First-principles data

According to PET-OMAD-S (machine-learned potential), AlAsGaSb in P3m1 (at p = 8 GPa) has a V/N of 23 Å³/atom.